Calculations on WMoCu5Ir (Amm2) with PBEsol yield a formation energy of 0.24 eV/atom.
Calculations on MgCdNi4O8 (I-4m2) with PBE yield a formation energy of -1.08 eV/atom.
Calculations on HfTi2O6 (C222) with PBEsol (remark: doubtful: it includes the strain energy of another functional's geometry) yield a formation energy of -3.03 eV/atom.
With PBEsol, we obtain for Ca3Ag3AsP2 (P3) a formation energy of -0.81 eV/atom.
With LDA, we obtain for SnZnSeTe (R3m) a formation energy of -0.27 eV/atom.
Calculations on β-LiAsSe2 with PBEsol yield a formation energy of -0.56 eV/atom.
Calculations on HfZrNb2O8 (C2/m) with MACE-MPA-0 (machine-learned potential) yield a formation energy of -3.04 eV/atom.
Calculations on La3BiAl2O9 (P4/mmm) with PBE (remark: doubtful: it includes the strain energy of another functional's geometry) yield a formation energy of -2.48 eV/atom.